Simulation summary

Calculations on Ir on Nb's site in B-Nb2O5 [C2/c] (with the pure elements as reservoirs) with HSE06 (remark: a hybrid suits this metal reservoir poorly; not checked against measurements) yield a formation energy with Fermi level in mid gap of 8.23 eV, a most stable charge with Fermi level in mid gap of 0.00 e, a formation energy with Fermi level at valence band top (charge +4) of 4.45 eV, a formation energy with Fermi level at valence band top (charge +3) of 4.89 eV, a formation energy with Fermi level at valence band top (charge +2) of 5.70 eV and a formation energy with Fermi level at valence band top (charge +1) of 6.58 eV.

Calculations on K$_{\mathrm{Sc}}$ in ordered Sc$_{0.125}$Al$_{0.875}$N [Cm] (chemically ordered alloy, elemental reservoirs (Δμ$_{i}$ = 0 for all species)) with HSE06 (remark: a hybrid suits this metal reservoir poorly; not checked against measurements) yield a formation energy with Fermi level in mid gap of 8.95 eV, a most stable charge with Fermi level in mid gap of -2 e, a formation energy with Fermi level at valence band top (charge +2) of 7.77 eV, a formation energy with Fermi level at valence band top (charge +1) of 8.51 eV, a formation energy with Fermi level at valence band top (charge 0) of 9.94 eV and a formation energy with Fermi level at valence band top (charge -1) of 11.86 eV.

With HSE06, we obtain for K$_{\mathrm{i}}$ in ferroelectric strontium bismuth tantalate (chemical potentials referenced to the elemental phases) (remark: a lower state may be missing; not checked against measurements) a formation energy with Fermi level in mid gap of 0.63 eV, a most stable charge with Fermi level in mid gap of 1 e and a formation energy with Fermi level at valence band top (charge +1) of -1.25 eV.

Calculations on N$_{\mathrm{P}}$ in ordered Ga$_{0.25}$Al$_{0.75}$P [P$\bar{4}$3m] (chemically ordered alloy, elemental reservoirs (Δμ$_{i}$ = 0 for all species)) with r2SCAN with HSE06 band edges (remark: not checked against measurements) yield a formation energy with Fermi level in mid gap of 0.24 eV and a most stable charge with Fermi level in mid gap of 0.00 e.

Calculations on Li$_{\mathrm{In}}$ in ordered In$_{0.25}$Al$_{0.75}$P [P$\bar{4}$3m] (chemically ordered alloy, elemental reservoirs (Δμ$_{i}$ = 0 for all species)) with rev-vdW-DF2 with HSE06 band edges (remark: not checked against measurements) yield a formation energy with Fermi level in mid gap of 0.82 eV and a most stable charge with Fermi level in mid gap of -2 e.

With rev-vdW-DF2 with HSE06 band edges, we obtain for Zr$_{\mathrm{Mg}}$ in ordered Mg$_{0.75}$Cd$_{0.25}$Te [P$\bar{4}$3m] (chemically ordered alloy, elemental reservoirs (Δμ$_{i}$ = 0 for all species)) (remark: not checked against measurements) a formation energy with Fermi level in mid gap of 1.69 eV and a most stable charge with Fermi level in mid gap of 1 e.

With r2SCAN with HSE06 band edges, we obtain for Au on Zn's site in zinc-blende ZnS [F-43m] (with the pure elements as reservoirs) (remark: not checked against measurements) a formation energy with Fermi level in mid gap of 2.68 eV and a most stable charge with Fermi level in mid gap of -1 e.

Calculations on Ni$_{\mathrm{Al}}$ in ordered In$_{0.5}$Al$_{0.5}$P [P$\bar{4}$m2] (chemical potentials referenced to the elemental phases) with r2SCAN with HSE06 band edges (remark: not checked against measurements) yield a formation energy with Fermi level in mid gap of 1.96 eV and a most stable charge with Fermi level in mid gap of -1 e.

With rev-vdW-DF2 with HSE06 band edges, we obtain for F$_{\mathrm{As}}$ in ordered Ga$_{0.875}$Al$_{0.125}$As [F$\bar{4}$3m] (ordered alloy, 16e Wyckoff site, Al1Ga3 coordination, average bond length 2.45 Å, chemical potentials of the pure elements) (remark: not checked against measurements) a formation energy with Fermi level in mid gap of -1.71 eV and a most stable charge with Fermi level in mid gap of 0.00 e.

Calculations on Bi$_{\mathrm{Se}}$ in As$_{2}$Se$_{3}$ (arsenic triselenide) [C2/m] (4i lattice site bonded to 3 As, mean bond length 2.58 Å, formation energies referenced to the elements in their standard phases) with r2SCAN+rVV10 with HSE06 band edges (remark: not checked against measurements) yield a formation energy with Fermi level in mid gap of 0.95 eV and a most stable charge with Fermi level in mid gap of -1 e.

Calculations on Re$_{\mathrm{Al}}$ in ordered Ga$_{0.75}$Al$_{0.25}$P [P$\bar{4}$3m] (chemically ordered alloy, elemental reservoirs (Δμ$_{i}$ = 0 for all species)) with rev-vdW-DF2 with HSE06 band edges (remark: not checked against measurements) yield a formation energy with Fermi level in mid gap of 3.03 eV and a most stable charge with Fermi level in mid gap of 0.00 e.

With rev-vdW-DF2 with HSE06 band edges, we obtain for Si$_{\mathrm{i}}$ in rhombohedral bismuth telluride (chemical potentials referenced to the elemental phases) (remark: a lower state may be missing; not checked against measurements) a formation energy with Fermi level in mid gap of 1.39 eV and a most stable charge with Fermi level in mid gap of 2 e.

With HSE06, we obtain for Cd$_{\mathrm{Ga}}$ in ordered Ga$_{0.5}$Al$_{0.5}$Sb [P$\bar{4}$m2] (chemically ordered alloy, elemental reservoirs (Δμ$_{i}$ = 0 for all species)) (remark: not checked against measurements) a formation energy with Fermi level in mid gap of 0.55 eV, a most stable charge with Fermi level in mid gap of -1 e, a formation energy with Fermi level at valence band top (charge 0) of 0.94 eV and a formation energy with Fermi level at valence band top (charge -1) of 1.10 eV.

Calculations on Br$_{\mathrm{O}}$ in normal spinel magnesium aluminate (chemical potentials referenced to the elemental phases) with rev-vdW-DF2 with HSE06 band edges (remark: not converged with the cell's size; not checked against measurements) yield a formation energy with Fermi level in mid gap of 5.89 eV and a most stable charge with Fermi level in mid gap of 1 e.

Calculations on F$_{\mathrm{i}}$ in ordered Mg$_{0.5}$Zn$_{0.5}$O [Pmc2$_{1}$] (chemically ordered alloy, elemental reservoirs (Δμ$_{i}$ = 0 for all species)) with HSE06 (remark: a lower state may be missing; not checked against measurements) yield a formation energy with Fermi level in mid gap of -0.55 eV, a most stable charge with Fermi level in mid gap of -1 e and a formation energy with Fermi level at valence band top (charge -1) of 1.39 eV.

Calculations on K$_{\mathrm{Li}}$ in trigonal lithium niobate (chemical potentials referenced to the elemental phases) with r2SCAN with HSE06 band edges (remark: not converged with the cell's size; not checked against measurements) yield a formation energy with Fermi level in mid gap of 2.00 eV and a most stable charge with Fermi level in mid gap of 0.00 e.

Calculations on Na$_{\mathrm{i}}$ in ordered ZnSe$_{0.25}$S$_{0.75}$ [P$\bar{4}$3m] (chemically ordered alloy, elemental reservoirs (Δμ$_{i}$ = 0 for all species)) with r2SCAN with HSE06 band edges (remark: a lower state may be missing; not checked against measurements) yield a formation energy with Fermi level in mid gap of 0.06 eV and a most stable charge with Fermi level in mid gap of 1 e.

With HSE06, we obtain for Ru$_{\mathrm{i}}$ in BiSbTe$_{3}$ [P2/m] (chemically ordered alloy, elemental reservoirs (Δμ$_{i}$ = 0 for all species)) (remark: an unsure finite-size correction; a lower state may be missing; a hybrid suits this metal reservoir poorly; not checked against measurements) a formation energy with Fermi level in mid gap of 1.03 eV, a most stable charge with Fermi level in mid gap of 2 e, a formation energy with Fermi level at valence band top (charge +2) of 0.40 eV, a formation energy with Fermi level at valence band top (charge +1) of 0.79 eV, a formation energy with Fermi level at valence band top (charge 0) of 1.25 eV and a formation energy with Fermi level at valence band top (charge -2) of 2.24 eV.

With HSE06, we obtain for Be$_{\mathrm{Zn}}$ in ordered Mg$_{0.125}$Zn$_{0.875}$Se [F$\bar{4}$3m] (ordered alloy, 24g site, 4 Se nearest neighbours at a mean 2.46 Å, elemental reservoirs) (remark: not checked against measurements) a formation energy with Fermi level in mid gap of 0.06 eV, a most stable charge with Fermi level in mid gap of 0.00 e and a formation energy with Fermi level at valence band top (charge 0) of 0.06 eV.

Calculations on Li$_{\mathrm{i}}$ in zinc-blende indium antimonide [F$\bar{4}$3m] (chemical potentials referenced to the elemental phases) with HSE06 (remark: an unsure finite-size correction; a lower state may be missing; not checked against measurements) yield a formation energy with Fermi level in mid gap of -0.85 eV, a most stable charge with Fermi level in mid gap of 1 e and a formation energy with Fermi level at valence band top (charge +1) of -1.03 eV.